r2SCAN meta-GGA predicts that Cu₂Cr₃HfSe₈ (No. 166) has an elastic constant (C11) of 121 GPa, an elastic constant (C12) of 58.9 GPa, an elastic constant (C13) of 57.1 GPa, an elastic constant (C33) of 115 GPa, an elastic constant (C44) of 28.7 GPa and an elastic constant (C14) of 2.3 GPa.

r2SCAN meta-GGA gives CaMgGa₆ (No. 25) an elastic constant (C44) of 4.5 GPa, an elastic constant (C55) of 20.3 GPa and an elastic constant (C66) of 12.5 GPa.

r2SCAN meta-GGA predicts that Y₆CrGe₂S₁₄ (No. 1) has an elastic constant (C44) of 36.6 GPa, an elastic constant (C55) of 43.8 GPa, an elastic constant (C66) of 42.7 GPa, an elastic constant (C14) of -1.2 GPa, an elastic constant (C15) of -2.5 GPa and an elastic constant (C16) of 0.0 GPa.

r²SCAN+U predicts that Zn₂MnO₄ (No. 95) has an elastic constant (C11) of 296 GPa, an elastic constant (C12) of 115 GPa, an elastic constant (C13) of 150 GPa, an elastic constant (C33) of 235 GPa, an elastic constant (C44) of 90.8 GPa and an elastic constant (C66) of 53.6 GPa.